DFT results

[transition-state theory on HSE06-D3(BJ)//r2SCAN+rVV10 (no better than guessing on published processes)] Si(100)-(2×1), with one H on each dimer atom versus amorphous SiO2 with 4.1 OH per nm², initial uptake of (benzene)(1,3-cyclohexadiene)ruthenium with no inhibitor, precursor at 10 Pa (remark: r2SCAN+rVV10 missed its lab check on sticking probabilities; first steps on ideal surfaces, not a film's selectivity; one patch of a glass that a learned potential made; the limits are for a further step that takes 1 s or no time; the slab has a lower form; this approach missed its lab check on selectivity; uptake on H-terminated Si may be too low; uptake on SiO2 may be too low): lower bound on log10 of the ratio of the uptake rate on H-terminated Si to that on SiO2 at 150 °C = -10.4, lower bound on log10 of the ratio of the uptake rate on H-terminated Si to that on SiO2 at 250 °C = -10.5, lower bound on log10 of the ratio of the uptake rate on H-terminated Si to that on SiO2 at 350 °C = -9.7, upper-bound log10 relative uptake rate on H-passivated Si with respect to SiO2 at 150 °C = -2.4, upper-bound log10 relative uptake rate on H-passivated Si with respect to SiO2 at 250 °C = 0.8, upper-bound log10 relative uptake rate on H-passivated Si with respect to SiO2 at 350 °C = 3.0